Calculated properties

monoclinic ZrO2 (space group P21/c), Au on Zr's site, net spin 1 μB at charge +2 and 0 μB at charge +1, in a metastable form at charge +1 by HISS (remark: the host also self-traps holes; such barriers missed their lab check, and real ones can be far lower) → classical hole capture barrier at charge +1 from the configuration coordinate diagram 0.04 eV, nonradiative hole capture barrier in the Marcus approximation, charge state +1 before capture 0.04 eV
HfZrO₄ (space group Pc, #7), Y_Zr–V_O pair, on the O site with 1 Hf + 2 Zr neighbours at a mean 2.11 Å, net spin 1 μB at charge 0 and 0 μB at charge -1, in a metastable form at charge -1 by DD-r2SCAN (remark: the pair isn't bound at some charges; such barriers missed their lab check, and real ones can be far lower) → electron capture barrier Eb (classical, CCD, initial charge state q = 0) 0.11 eV, nonradiative electron capture barrier in the Marcus approximation, charge state 0 before capture 0.09 eV
β-Si₃N₄, V_Si–Hᵢ pair, net spin 0 μB at charge -1 and 1 μB at charge -2, in a metastable form at charge -2 by r²SCAN (remark: one charge is never the lowest (negative U); the carrier moves to other atoms on the way, and a lower barrier may exist; one vibration describes it poorly; such barriers missed their lab check, and real ones can be far lower) → electron capture barrier Eb (classical, CCD, initial charge state q = -1) 0.01 eV
beta-Ga₂O₃, Ca_Ga–V_Ga pair, on the Ga site with 4 O neighbours at a mean 1.84 Å and the Ga site with 4 O neighbours at a mean 1.84 Å, net spin 4 μB at charge +2 and 3 μB at charge +1, in a metastable form at charge +1 by HSE06 (remark: it has rearranged away from the named sites; one charge is never the lowest (negative U); the same atoms are lower as another defect; the spin is unsure; the carrier changes its orbital on the way; from an extrapolated curve; such barriers missed their lab check, and real ones can be far lower) → electron capture barrier Eb (classical, CCD, initial charge state q = +2) 0.84 eV, nonradiative electron capture barrier in the Marcus approximation, charge state +2 before capture 0.98 eV
cubic diamond (C), As_C–Hᵢ pair, net spin 0 μB at charge +2 and 1 μB at charge +1 by r²SCAN (remark: the pair isn't bound at some charges; such barriers missed their lab check, and real ones can be far lower) → classical hole capture barrier at charge +1 from the configuration coordinate diagram 0.10 eV
ZnO, Ag_Zn–V_O pair, net spin 1 μB at charge +2 and 0 μB at charge +1 by DD-r2SCAN (remark: the carrier changes its orbital on the way; from an extrapolated curve; such barriers missed their lab check, and real ones can be far lower) → classical hole capture barrier at charge +1 from the configuration coordinate diagram 0.02 eV
α-quartz SiO₂, Bᵢ, net spin 0 μB at charge +3 and 1 μB at charge +2 by HISS (remark: one charge is never the lowest (negative U); an unsure charge correction; the carrier changes its orbital on the way; one vibration describes it poorly; such barriers missed their lab check, and real ones can be far lower) → classical hole capture barrier at charge +2 from the configuration coordinate diagram 0.04 eV
GaN, F_N–Mn_Ga pair, net spin 4 μB at charge 0 and 5 μB at charge -1 by HISS (remark: one charge is never the lowest (negative U); may be a broken-symmetry spin state; it has rearranged away from the named sites; from an extrapolated curve; such barriers missed their lab check, and real ones can be far lower) → classical hole capture barrier at charge -1 from the configuration coordinate diagram 1.24 eV
CdTe, Ag_Cd, net spin 1 μB at charge 0 and 0 μB at charge -1 by HSE06 (remark: from an extrapolated curve; such barriers missed their lab check, and real ones can be far lower) → electron capture barrier Eb (classical, CCD, initial charge state q = 0) 2.30 eV, classical hole capture barrier at charge -1 from the configuration coordinate diagram 0.04 eV
MgO, Hg_Mg, net spin 1 μB at charge +1 and 0 μB at charge 0 by r²SCAN (remark: from an extrapolated curve; such barriers missed their lab check, and real ones can be far lower) → classical hole capture barrier at charge 0 from the configuration coordinate diagram 0.04 eV, nonradiative hole capture barrier in the Marcus approximation, charge state 0 before capture 0.05 eV
wurtzite AlN (space group P63mc), interstitial N, net spin 2 μB at charge +1 and 1 μB at charge 0 by r²SCAN (remark: from an extrapolated curve; such barriers missed their lab check, and real ones can be far lower) → electron capture barrier Eb (classical, CCD, initial charge state q = +1) 1.26 eV
zinc-blende ZnSe (space group F-43m), Cr on Zn's site, net spin 3 μB at charge +1 and 4 μB at charge 0 by DD-r2SCAN (remark: from an extrapolated curve; such barriers missed their lab check, and real ones can be far lower) → electron capture barrier Eb (classical, CCD, initial charge state q = +1) 2.35 eV, classical hole capture barrier at charge 0 from the configuration coordinate diagram 0.08 eV